First-principles data

formula  system  theory  remark  lattice relaxation energy in charge state 0, starting from the relaxed structure of charge state -1 [eV]  HR factor, q = 0, starting at the q = -1 geometry  effective mode energy in charge state 0, one-dimensional 0/-1 configuration coordinate [meV]  lattice relaxation energy in charge state -1, starting from the relaxed structure of charge state 0 [eV]  HR factor, q = -1, starting at the q = 0 geometry  effective mode energy in charge state -1, one-dimensional 0/-1 configuration coordinate [meV]
zinc-blende BAs  substitutional Fe impurity at the B site (Fe_B), net spin 5 μB at charge 0 and 4 μB at charge -1  DD-r2SCAN  the spin is unsure; such values missed their lab check  0.05  1.4  34  0.05  1.3  34